Computed values

With strained cells' stresses (r²SCAN+rVV10), we obtain for ZnBe2Te3 in Imm2 (temperature: 600, bands: hse06, carriers: holes, doping: 19) a longitudinal elastic constant supplied to AMSET of 106 GPa. With AMSET without the carriers' screening of phonons (r²SCAN's bands fitted to HSE06's, with spin-orbit coupling), we obtain for orthorhombic TlBr2 in Pnna a μh (AMSET, 600 K) of 0.0 cm² V⁻¹ s⁻¹, a (S²σ)_max for hole doping (AMSET, T = 600 K) of 0.3 μW/(cm K²), a Seebeck coefficient calculated with AMSET at 600 K and a hole concentration of 10¹⁹ cm⁻³ of 545 μV K⁻¹, a figure of merit zT at 600 K and optimal hole doping, using an assumed value of κl of 0.02, an AMSET hole mobility along the second-best axis at 600 K of 0.0 cm² V⁻¹ s⁻¹ and an intrinsic hole–polar-phonon scattering rate at 600 K of 2030.0 per ps. With DFT-r2SCAN, we obtain for Hf3Fe8Zn in R3m a net magnetic moment μ of 1.28 Bohr magnetons per atom. Calculations on monoclinic Ca2Ni3O8 in C2/m with phonons at Γ and the response to a field (r²SCAN+U) yield a static relative permittivity supplied to AMSET of 11.4 and an effective polar optical phonon energy of 58 meV. Calculations on the (10-2) surface of SrBiVO5 in P-1 with DFT-r2SCAN yield a surface energy σ of 0.46 J/m². Calculations on chalcopyrite CuBS2 with ensemble Monte Carlo (on r²SCAN's valleys corrected by HSE06) yield an electron drift velocity under an applied field of 100 kV/cm of 1.48 10⁷ cm/s. With derived from AMSET without the carriers' screening of phonons (r²SCAN's bands fitted to HSE06's, with spin-orbit coupling), and from the phonons' Boltzmann equation (r²SCAN+U+rVV10), we obtain for tetragonal Ba2CuScO4 in P4/mmm a peak n-type ZT at 600 K with the lattice thermal conductivity scaled from 300 K of 0.081. Calculations on orthorhombic FeCo6Al5 in Cmmm with Meep, on r²SCAN yield a wire-grid PER at 365 nm of 20.3 dB and a pass-axis transmittance of the wire grid at 365 nm of 64 %. Calculations on Sr2La2O5 in Cmce with r²SCAN+rVV10 yield an elastic shear modulus of 49 GPa and a Young's modulus E of 129 GPa. Calculations on the tetragonal ordered HgSn0.5Si0.5P2 (101) surface in I-4 with DFT-r2SCAN (remark: may be polar) yield a surface energy σ of 0.63 J/m². With DFT-r2SCAN, we obtain for tetragonal BaMg4Si3 in P4/mmm a theoretical density of 2.90 g cm⁻³, an energy above the lowest-energy combination of other phases of -11 meV/atom, an atomization energy per atom of 3.20 eV/atom and a DOS at the Fermi level of 0.11 per eV per atom. Calculations on orthorhombic ordered Mg0.5Cd0.5Se0.5S0.5 in Pna2_1 (temperature: 300) with DFT-r2SCAN yield a κL along the highest-κ direction at 300 K (r2SCAN, BTE) of 5.62 W/mK, an average lattice thermal conductivity κL at 300 K without isotope scattering (Boltzmann transport equation, r2SCAN) of 5.37 W/mK, a four-phonon scattering fraction for heat-carrying modes at 300 K from the Boltzmann transport equation with r2SCAN of 14.5 %, a Λ at κ_cum/κL = 0.5 (r2SCAN phonon BTE, 300 K) of 128.8 nm, a κL along a at 300 K (BTE, r2SCAN) of 5.07 W/mK and a κph(300 K) parallel to b from the Peierls–Boltzmann equation at the r²SCAN level of 5.04 W/mK.